Calculated properties

amorphous InGaZnO4 of low density (5.53 g/cm³), O atom (bonded to 3 Ga; 3.29 Å from the defect) at an O vacancy holding one H (charge +1; as H on metal; the missing O was bonded to 1 Ga and 2 Zn; nearest metals Zn at 2.1 Å, Ga at 2.2 Å, Zn at 2.5 Å, Zn at 3.3 Å and Ga at 3.8 Å) by r2SCAN meta-GGA (remark: not checked against measurements; a learned potential made the glass; includes a lasting rearrangement of the glass; without the cell's charged background, about 0.2 eV higher per unit of positive charge; with the core hole its sign may differ) → initial-state O 1s binding-energy shift (relative to its element's mean in the defect-free film) -0.18 eV, initial-state O 1s binding-energy shift (relative to the same atom without the defect) -0.03 eV